{"formula": "thermal ALD of Ru on Ru(0001) from Ru(acac)3, then CH3CH2OH", "case": "doses: 10 Pa for 2 s then 100 Pa for 10 s, with 5 s purges, acac: acetylacetonate", "xc": "a mean-field microkinetic model on rev-vdW-DF2 (worse than guessing on published processes)", "remark": "this model missed its lab check; the model has no sink for the precursor's carbon, so any that stays limits growth; no growth of Ru, with solid C favoured; that may be false, as this functional puts deposition too far uphill; not yet steady", "net GPC (Ru, 100 °C) [atoms/nm²]": 0.00}
{"formula": "thermal ALD of RuSi on Ru/Si-terminated CsCl-type RuSi(110) from Ru(chd)(CO)3, then Si3H8", "case": "doses: 10 Pa for 2 s then 100 Pa for 10 s, with 5 s purges, chd: 1,3-cyclohexadiene", "xc": "a mean-field microkinetic model on r2SCAN+rVV10//rev-vdW-DF2 (worse than guessing on published processes)", "remark": "this model missed its lab check; growth from the precursor alone may be false; the model has no sink for the precursor's carbon, so any that stays limits growth; no growth of RuSi, with solid SiC favoured; that may be false, as this functional puts deposition too far uphill; not yet steady", "net GPC (Ru, 100 °C) [atoms/nm²]": 0.0091, "net GPC (Si, 100 °C) [atoms/nm²]": 0.014}